r2SCAN with semicore states run on amorphous Ga-Zn oxide (Ga:Zn = 5:1), Zn atom (bonded to 4 O at 1.92 to 1.95 Å), defect-free, quenched sample 8 (remark: such values missed their lab check; a learned potential made the glass) finished: electric quadrupole interaction constant C_Q(⁶⁷Zn) = 14.6 MHz